We ran r2SCAN on Fe hopping between interstitial positions in TiSi2 (titanium disilicide) in Cmcm, No. 63 (axes a < c < b) (remark: a structure wasn't relaxed in its final electronic state) and found that its q_Bader(Fe) at the transition state is -1.32 e, its m_Fe at the TS is 0 Bohr magnetons, its saddle-point relaxation volume is 20.4 Å³, its minimum Fe-Ti distance at the transition state is 2.02 Å and its minimum Fe-Si distance at the transition state is 2.09 Å.